Calculations on BiPt9Mg2 (P4/mmm, #123) with r2SCAN yield an imaginary part of the dielectric constant due to interband transitions at 0.5 eV of 74, an imaginary part of the dielectric constant due to interband transitions at 0.75 eV of 34, an imaginary part of the dielectric constant due to interband transitions at 1 eV of 34, an imaginary part of the dielectric constant due to interband transitions at 1.25 eV of 41, an imaginary part of the dielectric constant due to interband transitions at 1.5 eV of 41 and an imaginary part of the dielectric constant due to interband transitions at 2 eV of 36.
Calculations on Ga3AuPd (Immm, #71) with r2SCAN yield an imaginary part of the dielectric constant due to interband transitions at 3 eV of 11 and an imaginary part of the dielectric constant due to interband transitions at 5 eV of 5.7.
With r2SCAN, we obtain for Bi3CuZr5 (P63/mcm, #193) an imaginary part of the dielectric constant due to interband transitions at 3 eV of 14 and an imaginary part of the dielectric constant due to interband transitions at 5 eV of 13.
Calculations on Au8Mg (I4/mmm, #139) with r2SCAN yield an imaginary part of the dielectric constant due to interband transitions at 0.5 eV of 93, an imaginary part of the dielectric constant due to interband transitions at 0.75 eV of 26, an imaginary part of the dielectric constant due to interband transitions at 1 eV of 13, an imaginary part of the dielectric constant due to interband transitions at 1.25 eV of 8.2, an imaginary part of the dielectric constant due to interband transitions at 1.5 eV of 5.4 and an imaginary part of the dielectric constant due to interband transitions at 2 eV of 3.1.
Calculations on Sc4PS3 (Pm-3m, #221) with r2SCAN yield an imaginary part of the dielectric constant due to interband transitions at 3 eV of 3.7 and an imaginary part of the dielectric constant due to interband transitions at 5 eV of 7.2.
Calculations on SnPt2Te3 (P-3m1, #164) with r²SCAN+rVV10 yield an imaginary part of the dielectric constant due to interband transitions at 3 eV of 14 and an imaginary part of the dielectric constant due to interband transitions at 5 eV of 6.3.
Calculations on Ir7Mg (Fm-3m, #225) with r2SCAN yield an imaginary part of the dielectric constant due to interband transitions at 3 eV of 13 and an imaginary part of the dielectric constant due to interband transitions at 5 eV of 7.2.
Calculations on La2PtCu5 (Cmcm) with r2SCAN yield an imaginary part of the dielectric constant due to interband transitions at 0.5 eV of 92, an imaginary part of the dielectric constant due to interband transitions at 0.75 eV of 57, an imaginary part of the dielectric constant due to interband transitions at 1 eV of 42, an imaginary part of the dielectric constant due to interband transitions at 1.25 eV of 30, an imaginary part of the dielectric constant due to interband transitions at 1.5 eV of 20 and an imaginary part of the dielectric constant due to interband transitions at 2 eV of 13.
With r2SCAN, we obtain for Ga3Ir4Co (I4/mmm, #139) an imaginary part of the dielectric constant due to interband transitions at 3 eV of 17 and an imaginary part of the dielectric constant due to interband transitions at 5 eV of 8.2.
With r2SCAN, we obtain for La3CoIn (R-3c) an imaginary part of the dielectric constant due to interband transitions at 3 eV of 12 and an imaginary part of the dielectric constant due to interband transitions at 5 eV of 7.5.
With r²SCAN+rVV10, we obtain for Nb2PtSe4S2 (C2/m) an imaginary part of the dielectric constant due to interband transitions at 0.5 eV of 7.0, an imaginary part of the dielectric constant due to interband transitions at 0.75 eV of 4.0, an imaginary part of the dielectric constant due to interband transitions at 1 eV of 3.1, an imaginary part of the dielectric constant due to interband transitions at 1.25 eV of 4.3, an imaginary part of the dielectric constant due to interband transitions at 1.5 eV of 4.8 and an imaginary part of the dielectric constant due to interband transitions at 2 eV of 7.1.
With r2SCAN, we obtain for PtSi (P4/nmm, #129) an imaginary part of the dielectric constant due to interband transitions at 0.5 eV of 19, an imaginary part of the dielectric constant due to interband transitions at 0.75 eV of 20, an imaginary part of the dielectric constant due to interband transitions at 1 eV of 21, an imaginary part of the dielectric constant due to interband transitions at 1.25 eV of 19, an imaginary part of the dielectric constant due to interband transitions at 1.5 eV of 17 and an imaginary part of the dielectric constant due to interband transitions at 2 eV of 17.